Crystal  Symmetry  System  Method  Atomic volume [Å³/atom]
COTa2  P-3m1, No. 164  -  DFT-r2SCAN  11.3
Ba2O3Sr  Cmcm, No. 63  at 3 GPa  DFT-r2SCAN  18.6
Cu2LiS3SeV  Cm, No. 8  -  DFT-HSE06  22.7
Au2Sb  P63/mmc, No. 194  -  MACE-MPA-0 (machine-learned potential)  22.7
Cd3Zn2Al  Cmmm  -  SG4  18.7
In2La3  Immm, No. 71  biaxially strained by -2.4% in the (010) plane  r2SCAN+SOC  31.2
Cu2HgSnS2Se2  Fmm2  -  DFT-HSE06  23.2
ZnInAsTe  R3m  -  DFT-HSE06  28.7
Ba2FN2  C2/c, No. 15  -  DFT-HSE06  20.1
Cu2TeY2  P-6m2, No. 187  -  DFT-HSE06  23.4
Cs2F5MoO  I4mm, No. 107  biaxially strained by -3.6% in the (001) plane  PBEsol0  20.1
HfTiSn2C4  P3m1  -  PET-MAD-S 1.6+D3(BJ) (machine-learned potential)  15.1